formula & space group & case & lab value & theory & remark & electron affinity χ [eV] \\
\hline
BN & P-6m2 & sheet, 2 layers & BN (cubic, F-43m): electron affinity = -0.3 eV & LDA & doubtful & 1.92 \\
(11-20)-oriented trigonal CsKBr2 surface & No. 164 & 4.7-Å-thick slab & - & HSE06@PBE & - & 1.57 \\
TiSeTe & - & 2D sheet & - & GGA-PBE & doubtful & 5.12 \\
(110)-oriented chalcopyrite-type ZnGeP2 surface & - & 7.8-Å-thick slab & ZnGeP2 (I-42d): electron affinity = 3.58 eV & GGA-PBEsol & - & 4.67 \\
tetragonal PbO & No. 129 & 2D sheet, thickness 1 layer & - & LDA & - & 2.40 \\
Bi2Te2S & R-3m & sheet, 2 layers & - & PBEsol+D3(BJ) & - & 4.60 \\
WMoO6 & Pmn21 & sheet, 2 layers & - & GGA-PBE & - & 6.96 \\
(010)-oriented monoclinic AlGa2B3N6 surface & No. 8 & 4.3-Å-thick slab & - & SCAN & - & 4.10 \\